Calculated properties

## BeZnS2 (I-42d, #122), temperature: 300
Boltzmann equation in the hybrid HSE06 results
HSE06 lattice thermal conductivity κ_lat at 300 K, averaged over x, y and z: 21.2 W/(m K)
phonon thermal conductivity κ_ph in the direction where it is lowest, from the Boltzmann equation with HSE06 at 300 K: 20.92 W/(m K)
lattice thermal conductivity anisotropy ratio κ_max/κ_min at 300 K (BTE, HSE06): 1.02
avg. phonon linewidth/frequency (300 K, BTE, HSE06): 0.64 %
relative coherence contribution to the lattice thermal conductivity at 300 K (BTE, HSE06): 0.58 %

## Ga5InN6 (P-4m2, #115), temperature: 300
Boltzmann equation in the hybrid HSE06 results
HSE06 lattice thermal conductivity κ_lat at 300 K, averaged over x, y and z: 96.7 W/(m K)
phonon thermal conductivity κ_ph in the direction where it is lowest, from the Boltzmann equation with HSE06 at 300 K: 60.86 W/(m K)
lattice thermal conductivity anisotropy ratio κ_max/κ_min at 300 K (BTE, HSE06): 1.88
avg. phonon linewidth/frequency (300 K, BTE, HSE06): 0.20 %
relative coherence contribution to the lattice thermal conductivity at 300 K (BTE, HSE06): 0.15 %

## Ga4Zn2Ir4OsRuGe4 (Pnn2, #34), temperature: 300
Boltzmann equation in the hybrid HSE06 results
remark: k-mesh untested
HSE06 lattice thermal conductivity κ_lat at 300 K, averaged over x, y and z: 1.67 W/(m K)

## ZnGeN2 (I-42d), temperature: 300
Boltzmann equation in the hybrid HSE06 results
HSE06 lattice thermal conductivity κ_lat at 300 K, averaged over x, y and z: 65.5 W/(m K)
phonon thermal conductivity κ_ph in the direction where it is lowest, from the Boltzmann equation with HSE06 at 300 K: 62.99 W/(m K)
lattice thermal conductivity anisotropy ratio κ_max/κ_min at 300 K (BTE, HSE06): 1.12
avg. phonon linewidth/frequency (300 K, BTE, HSE06): 0.64 %
relative coherence contribution to the lattice thermal conductivity at 300 K (BTE, HSE06): 0.46 %

## Mo3HfO8 (P3m1, #156), temperature: 300
Boltzmann equation in the hybrid HSE06 results
HSE06 lattice thermal conductivity κ_lat at 300 K, averaged over x, y and z: 14.2 W/(m K)
phonon thermal conductivity κ_ph in the direction where it is lowest, from the Boltzmann equation with HSE06 at 300 K: 11.18 W/(m K)
lattice thermal conductivity anisotropy ratio κ_max/κ_min at 300 K (BTE, HSE06): 1.41
avg. phonon linewidth/frequency (300 K, BTE, HSE06): 0.89 %
relative coherence contribution to the lattice thermal conductivity at 300 K (BTE, HSE06): 1.93 %

## barium hexafluorostannate (R-3, #148), temperature: 300
Boltzmann equation in the hybrid HSE06 results
HSE06 lattice thermal conductivity κ_lat at 300 K, averaged over x, y and z: 1.01 W/(m K)
phonon thermal conductivity κ_ph in the direction where it is lowest, from the Boltzmann equation with HSE06 at 300 K: 0.98 W/(m K)
lattice thermal conductivity anisotropy ratio κ_max/κ_min at 300 K (BTE, HSE06): 1.11
avg. phonon linewidth/frequency (300 K, BTE, HSE06): 7.69 %
relative coherence contribution to the lattice thermal conductivity at 300 K (BTE, HSE06): 29.53 %

## Al2GeTe (I-42d, #122), temperature: 300
Boltzmann equation in the hybrid HSE06 results
HSE06 lattice thermal conductivity κ_lat at 300 K, averaged over x, y and z: 22.4 W/(m K)
phonon thermal conductivity κ_ph in the direction where it is lowest, from the Boltzmann equation with HSE06 at 300 K: 21.61 W/(m K)
lattice thermal conductivity anisotropy ratio κ_max/κ_min at 300 K (BTE, HSE06): 1.05
avg. phonon linewidth/frequency (300 K, BTE, HSE06): 0.75 %
relative coherence contribution to the lattice thermal conductivity at 300 K (BTE, HSE06): 0.68 %